{"compound": "a single Co adatom on Mo(110) with Zn in a quarter of its top layer", "method": "r2SCAN+rVV10", "remark": "the added element's arrangement is assumed", "energy change on exchange with a surface atom [eV]": -0.660}
{"compound": "single tantalum atom on the (100) face of iridium", "method": "r2SCAN+rVV10", "energy change on exchange with a surface atom [eV]": -0.244}
{"compound": "individual nickel atom adsorbed on the (111) surface of aluminum under an equibiaxial compressive strain of 1.5%", "method": "r2SCAN+rVV10", "energy change on exchange with a surface atom [eV]": -1.144}